compound  symmetry  method  result
HoCo₂Ge₂  I4/mmm  r²SCAN  stiffness matrix element C11 212 GPa; stiffness matrix element C12 62.8 GPa; stiffness matrix element C13 94.0 GPa; stiffness matrix element C33 216 GPa; stiffness matrix element C44 80.8 GPa; stiffness matrix element C66 79.4 GPa
YRuIn  P-62m  r²SCAN  bare intraband plasma frequency ħω_p 2.94 eV; minimum Drude plasma frequency over polarization directions 2.83 eV; energy of the lowest-lying plasmon 13.72 eV; −ε′/ε″ (633 nm) 0.29; solar absorptivity of the opaque material 36 %; daylight transmittance of a 10 nm film 23 %